First-principles data

Ag2Al2Se2TeS [P1], at a pressure of 6 GPa
functional: r2SCAN meta-GGA
min. optical phonon freq. at Γ (imag. as negative): 26.59 1/cm
average ε_∞: 6.689
n_∞ (orientational average): 2.586

HfNbPtS6 [P3m1]
functional: BEEF-vdW
N(E) within ~0.2 eV of E_F: 0.277 states/eV per atom

Mg2Bi3As [C2]
functional: r2SCAN meta-GGA
mean atomic volume: 30.9 Å^3/atom

CaLa2GeO [P4/mmm], on the lattice of CaLa2SnO
functional: DFT (PBEsol)
out-of-plane (c-axis) ρλ product: 14.24 10⁻¹⁶ Ω m²

Pd3TeS3Se2 [Cm]
functional: PBEsol+DMFT
maximum long-time d-shell magnetic moment in the paramagnetic phase: 0.039 Bohr magnetons
maximum short-time (τ = 0) d-shell moment: 0.973 Bohr magnetons
quasiparticle mass renormalization: 1.035

Li2AlIrO4 [P2/m]
functional: HSE06 hybrid DFT
remark: without LO-TO splitting
highest-frequency Γ mode without LO–TO splitting: 639 1/cm

Ag5Al [P-62m]
functional: HSE06 hybrid DFT
N(E) within ~0.2 eV of E_F: 0.229 states/eV per atom

Y3CoZn2 [P4/mmm]
functional: PBEsol+SOC
N(E) within ~0.2 eV of E_F: 0.807 states/eV per atom
max. atomic spin moment m_s: 0.802 Bohr magnetons
maximum absolute site-resolved orbital moment m_orb: 0.058 Bohr magnetons

CsTaO3 [Cmmm]
functional: HSE06 hybrid DFT
crystallographic density D_x: 8.130 g cm⁻³
nearest-neighbor distance averaged over all atoms: 2.180 Å
unit-cell parameter a: 6.168 Å
length of lattice vector b: 12.01 Å
lattice parameter c: 3.991 Å
average distance from the Cs site to its 12 nearest neighbors: 3.023 Å

GeBiTe3 [R-3]
functional: PET-OMat-S+D3(BJ) (machine-learned potential)
remark: without LO-TO splitting
highest-frequency Γ mode without LO–TO splitting: 276 1/cm

La2Sc4In3Ga3 [I4/mmm]
functional: HSE06 hybrid DFT
N(E) within ~0.4 eV of E_F: 0.469 states/eV per atom
maximum zone-centre vibrational frequency of the computational cell: 229.8 1/cm

CuZrSn [P63mc]
functional: SCAN
remark: doubtful: it includes the strain energy of another functional's geometry
ΔH_f: -0.50 eV per atom